## orthorhombic PdSi in No. 62, unsupported Ø 0.99 nm nanowire with [010] axial orientation, made, 18 atoms per repeat, as Pd9Si9
DFT-r2SCAN results
remark: not checked against measurements
energy per atom relative to the bulk crystal at 0 K: 0.622 eV per atom
energy relative to bulk, normalised to the nominal surface area (T = 0 K): 1.67 J/m2

## trigonal Pd2Al3 in No. 164, unsupported Ø 0.63 nm nanowire with [0001] axial orientation, made, 10 atoms per repeat, as Al6Pd4
RPBE on rescaled r²SCAN geometries results
remark: not checked against measurements
energy per atom relative to the bulk crystal at 0 K: 0.855 eV per atom
energy relative to bulk, normalised to the nominal surface area (T = 0 K): 1.31 J/m2

## hexagonal TaN in No. 187, unsupported Ø 1.56 nm nanowire with [2-1-10] axial orientation, made, 52 atoms per repeat, as Ta26N26
RPBE on rescaled r²SCAN geometries results
remark: not checked against measurements
energy per atom relative to the bulk crystal at 0 K: 0.497 eV per atom
energy relative to bulk, normalised to the nominal surface area (T = 0 K): 2.83 J/m2